Calculations on KBa2AlTe4 (space group Pnma) with r2SCAN+rVV10 yield a ΔHf of -1.48 eV per atom. With DFT-r2SCAN, we obtain for NaMo3Te3 (space group P63/m) a ΔHf of -0.50 eV per atom. With DFT-r2SCAN, we obtain for Pt2B (space group P42/mnm) a ΔHf of -0.21 eV per atom. With DFT-r2SCAN, we obtain for Li5Si3 (space group R-3m) a ΔHf of -0.18 eV per atom.